Simulation summary

Crystal; Method; Remark; E_th (thermochemical, 0 K) [eV]
gas-phase DEA channel IrF₃(NH₂) + e⁻ → IrF₃⁻ + NH₂; ωB97M-V//ωB97X-D3(BJ); "not checked against measurements; a ground state's spin is unsure"; 0.09